Computed values

reaction [Sn(NH3)(H2O)5]²⁺ + NH3 ⇌ [Sn(NH3)2(H2O)2]²⁺ + 3 H2O in aqueous solution / LC-ωPBE-D3(BJ)/SMD//B3LYP-D4 with no outer waters (remark: the same calculation in ωB97M-V/SMD missed its lab check; the method's mean absolute error on like measurements is 8.8 log units) / log10 of the binding constant at 25 °C 9.3
Si nitride Si-N bond cleavage by NH2O⁻ (Si(OH)3-NH2 cluster, aqueous phase), 1 M etchant, 3 more waters treated explicitly, associative channel, distinct from the lowest-lying path found / ωB97M-V/C-PCM//B3LYP-D4 (remark: this method missed its lab check; ωB97M-V's Si-N barriers are far below those from measured etch rates) / Gibbs energy barrier at 25 °C (largest rise from the reactants or any minimum reached first) 69.2 kJ/mol
Ru(EtCp)2 adsorbed on fluorinated α-Al2O3(0001), with 15.3 bridging F per nm², molecular adsorption, coverage 0.73 nm⁻² / r2SCAN+rVV10 / shortest nonbonded distance from adsorbate H to surface F 2.37 Å
La–Tl pair (neutral atoms, isolated), lowest state found, V(r)/(Z_1Z_2e²/4πε_0r) / scalar-relativistic r2SCAN (remark: not checked against measurements; r2SCAN's free La atom has a configuration that isn't the lowest in CCSD(T); lacks spin-orbit coupling, which matters here) / screening function (2 Å apart) 0.000217 / screening function (2.2 Å apart) 9.18e-05 / screening function (2.4 Å apart) 1.79e-05 / screening function (2.6 Å apart) -3.06e-05 / screening function (2.8 Å apart) -5.81e-05